First-principles data

1. W (tungsten) (space group Im-3m, cubic), in shear on (110) along [1-10], other stresses relaxed: DFT-r2SCAN length of the most stretched W–W bond at 15.8% shear strain 3.451 Å, length of the most stretched W–W bond at 17.5% shear strain 3.485 Å, length of the most stretched W–W bond at 19.2% shear strain 3.519 Å, length of the most stretched W–W bond at 21% shear strain 3.553 Å